With DFT-HSE06, we obtain for the (Va_{O}–Hf_{Al}) defect complex in rhombohedral lanthanum aluminate a spin magnetic moment in the 0 charge state of 1 μB and a spin magnetic moment in the -1 charge state of 2 μB. With DFT-HSE06, we obtain for F on O's site next to F on O's site in ZrSiO4 in I41/amd (remark: F_O–F_O(0) is lower with its parts further apart; the host may rearrange around F_O–F_O(0)) a spin magnetic moment in the 0 charge state of 0 μB. With DFT-HSE06, we obtain for the (Ge_{C}–As_{C}) defect complex in cubic diamond (carbon) a spin magnetic moment in the 0 charge state of 1 μB. Calculations on the (N_{O}–Ca_{Zr}) defect complex in monoclinic zirconia in P21/c with DFT-HSE06 yield a spin magnetic moment in the +3 charge state of 0 μB, a spin magnetic moment in the +2 charge state of 1 μB, a spin magnetic moment in the +1 charge state of 2 μB and a spin magnetic moment in the -3 charge state of 0 μB.